Simulation summary

formula; symmetry; theory; remark; top zone-centre optical mode [cm-1]
Al1 Ni1 O6 Sc2; R3; SevenNet-l3i5 (machine-learned potential); without LO-TO splitting; 603
Li1 Mn1 N1; Pmn2₁; SevenNet-0 (machine-learned potential); "doubtful: it relaxed to a cell whose proportions differ from the given one's by over 8%; without LO-TO splitting"; 556